[Ce(OH)3(H2O)3] (solvent: water), spin-1/2, in a distorted octahedral environment
functional: ωB97M-V/SMD//B3LYP-D4 with no outer waters
lowest Wiberg bond order from Ce to hydroxide: 0.73
highest Wiberg bond order from Ce to hydroxide: 0.82
Wiberg bond order from Ce to water: 0.23